Crystal & Case & Theory & Remark & Result \\
\hline
β-Si$_3$N$_4$(0001) at a coverage of 6.0 F nm⁻² plus 6.0 NH nm⁻² & ligand transfer F* + Ga(NMe2)3 → NMe2* + GaF(NMe2)2, which hands NMe2 to a top Si atom (originally bonded to 3 N and 1 F), 1.50 nm² cell & rev-vdW-DF2//r2SCAN+rVV10 & r2SCAN+rVV10 missed its lab check on barriers & activation barrier (from the adsorbed state) 1.12 eV; transition-state energy (relative to the separated reactants) 0.57 eV; reverse barrier (from the adsorbed products) 0.79 eV; overall barrier (largest rise from any state to a later one, desorption included) 1.12 eV \\
Cl-terminated Si$_{0.5}$Ge$_{0.5}$(100)-(2×1) with one Cl per dimer atom & etch step (*Ge)(*Si)GeCl2 + HCl(g) → (*Ge)GeCl3 + *SiH (HCl breaking the Ge-Si back bond; once the site has reacted with 1 HCl), at the Ge that starts bonded to Cl at 2.17, Cl at 2.18, Si at 2.41 and Ge at 2.45 Å, whose 2.41 Å bond breaks, 1.22 nm² cell & HSE06-D3(BJ)//r2SCAN+rVV10 with a ωB97M-V cluster correction & r2SCAN+rVV10 missed its lab check on barriers; a lower path may exist; includes the strain of a crowded layer; one random arrangement of the alloy & activation barrier (from the adsorbed state) 2.26 eV; transition-state energy (relative to the separated reactants) 2.08 eV; reverse barrier 2.43 eV; overall barrier (largest rise from any state to a later one) 2.26 eV \\
low-cristobalite SiO$_2$(101) surface with 4.9 F per 100 Å² & etch step (*O)3SiF + HF(g) + NH3(g) → (*O)2SiF2 + *OH + NH3(g) (HF breaking the Si-O back bond, with NH3 as the proton's relay), 1.63 nm² cell & RPBE//r2SCAN+rVV10 & r2SCAN+rVV10 missed its lab check on barriers; a higher saddle may lie on the way; the saddle covers only a later part of the step & activation barrier (from the adsorbed state) 1.31 eV; transition-state energy (relative to the separated reactants) 0.80 eV; overall barrier (largest rise from any state to a later one, desorption included) 1.31 eV \\
H-terminated Ge(111) & reaction SnCl2(g) + H* → SnHCl2* (insertion in a surface bond) at a surface Ge atom, 1.25 nm² cell & rev-vdW-DF2//r2SCAN+rVV10 & not checked against measurements & activation barrier (from the adsorbed state) 1.31 eV; transition-state energy (relative to the separated reactants) 0.82 eV; reverse barrier 1.24 eV; overall barrier (largest rise from any state to a later one) 1.31 eV \\
Si(110) with a single hydrogen atom chemisorbed on each first-layer silicon atom & etch step (*Si)(*SiH)2Si(CH3) + H2O(g) → (*Si)(*SiH)Si(CH3)(OH) + *SiH2 (H2O breaking the Si-Si chain bond), 1.25 nm² cell & RPBE//r2SCAN+rVV10 & r2SCAN+rVV10 missed its lab check on barriers & activation barrier (from the adsorbed state) 2.67 eV; transition-state energy (relative to the separated reactants) 2.70 eV; reverse barrier 1.33 eV \\